Calculated properties

## maricite-type VMgAgO4, vanadium vacancy (Vac(V))
r2SCAN with HSE06 band edges results
remark: further charges may be stable
transition level above valence band (0/-1): 1.29 eV
transition level below conduction band (0/-1): 2.53 eV
transition level above valence band (-1/-2): 1.83 eV
transition level below conduction band (-1/-2): 1.99 eV
transition level above valence band (-2/-4): 2.45 eV
transition level below conduction band (-2/-4): 1.37 eV

## C3H3InO6 (space group P63), substitutional fluorine on the oxygen site (F(O)), site 6c at 0.02 0.58 0.76
HSE06 results
remark: further charges may be stable
transition level above valence band (+1/-1): 3.98 eV
transition level below conduction band (+1/-1): 2.82 eV

## MoLa2O6 (space group P21/c), lanthanum vacancy migration, ion charge: 3, path: the easiest
r2SCAN on a learned potential's paths results
migration barrier: 1.43 eV

## BeZnTe2 (space group Pmn21), substitutional aluminum on the beryllium site (Al(Be))
r2SCAN+rVV10 with HSE06 band edges results
transition level above valence band (+1/-1): 1.94 eV
transition level below conduction band (+1/-1): 0.63 eV

## wurtz-stannite MgCu2SiSe4, antisite copper on the magnesium sublattice (Cu(Mg)), in the growth that favours it most
r2SCAN with HSE06 band edges results
formation energy with Fermi level in mid gap: -0.21 eV

## InY3N (space group Pm-3m), (111) surface, top layer half a layer of N, then Y3In
r2SCAN results
surface energy: 1.5 J/m²

## ZrBaO3 (space group R-3c), barium vacancy (V(Ba))
r2SCAN with HSE06 band edges results
transition level above valence band (-1/-2): 0.65 eV
transition level below conduction band (-1/-2): 4.06 eV

## Cu4Y3Ge4 (space group Immm), dilute limit of Zr doping
r2SCAN results
remark: it replaces Y
heat of solution at saturation: 0.09 eV
change of volume: -7.5 Å³ per solute atom

## scheelite-type ScVO4 (space group I41/a), Sc vacancy, in the growth that favours it most
r2SCAN with HSE06 band edges results
formation energy with Fermi level at valence band top (charge +2): 3.35 eV
formation energy with Fermi level at valence band top (charge -1): 6.90 eV
formation energy with Fermi level at valence band top (charge -3): 9.49 eV

## Cr5AlSe8 (space group F-43m), (311) surface, top layer Cr (out of 3 Cr), then 2 Se (out of 3 Se) and Cr, from the bulk band edges
r2SCAN results
electron affinity: 4.1 eV

## MoCuO4-III, pair of Cu_Mo and Mo_Cu antisite defects, charge: 0
r2SCAN results
energy to exchange two nearby atoms: 2.98 eV

## Al3CuAs2Se2 (space group P-4m2), aluminum vacancy (V(Al)), site 1d at 0 0 0.5, in the growth that favours it most
r2SCAN with HSE06 band edges results
formation energy with Fermi level at valence band top (charge -3): 5.46 eV

## C12H10Eu2O16 (space group P-1), (1-10) surface, top layer H, then half a layer of O and H, from the bulk band edges
HSE06 results
electron affinity: 5.1 eV

## rutile TaO2, (100) surface, top layer O, then Ta
r2SCAN results
surface energy: 1.6 J/m²

## InAg8 (space group I4/mmm), (100) surface, top layer half a layer of Ag2In, then 3 Ag
r2SCAN results
outer atoms move out from slab middle (Ag): -0.20 Å
outer atoms move out from slab middle (In): -0.06 Å

## Ba4Sn3O10 (space group I4/mmm), Al on Sn's site, site 2a at 0 0 0
r2SCAN with HSE06 band edges results
transition level above valence band (0/-1): 1.05 eV
transition level below conduction band (0/-1): 2.07 eV